First-principles data

At the r2SCAN+rVV10 level, an O atom (in Cl3H2HfO3Sn; bonded to Sn and Hf; accepting an H bond from O) of the adsorbed product of the step Sn-O-H* + HfCl4 → Sn-O-HfCl3* + HCl (earlier: SnCl4 binds at O-H and loses Cl as HCl, then H2O replaces the grafted group's Cl with OH, releasing HCl (three times)) on α-cristobalite SiO2(101) with 4.9 single silanols per nm² (coverage 0.61 per nm²) (remark: the product may have lower forms) shows a r(O-Sn) of 1.95 Å, a r(O-Hf) of 1.97 Å, an accepted H-bond length (H···acceptor, O donor) of 2.18 Å and a height z (z = 0 at the top heavy atom of the adsorbate-free surface) of 1.5 Å.